Calculated properties

We ran r²SCAN+U+rVV10 on CsTl2MnCl5 (I4/mcm) and found that its splitting between the top valence band and the next same-spin band is 0.00 eV. When Br6Fr2W (No. 225) is calculated with r²SCAN+U+rVV10, the splitting between the top valence band and the next same-spin band is 0.02 eV. We ran r²SCAN+rVV10 on CsFe<sub>2</sub>S<sub>3</sub> (No. 63) and found that its splitting between the top valence band and the next same-spin band is 0.00 eV. We ran r²SCAN on Sr<sub>2</sub>ZnRhO<sub>6</sub> (No. 87) and found that its splitting between the top valence band and the next same-spin band is 0.15 eV. We ran r²SCAN+U on CuHgMn<sub>2</sub>O<sub>6</sub> (No. 12) and found that its splitting between the top valence band and the next same-spin band is 0.60 eV. We ran r²SCAN+U+rVV10 on Tl2GaCrCl6 (P-1) and found that its splitting between the top valence band and the next same-spin band is 0.53 eV. We ran r²SCAN+rVV10 on Ag(HF<sub>2</sub>)<sub>2</sub> (No. 70) and found that its splitting between the top valence band and the next same-spin band is 0.01 eV. When Cs<sub>2</sub>LiCeBr<sub>6</sub> elpasolite is calculated with r²SCAN+U, the splitting between the top valence band and the next same-spin band is 1.32 eV and the energy offset to the valence-band maximum of the other spin channel is 1.33 eV.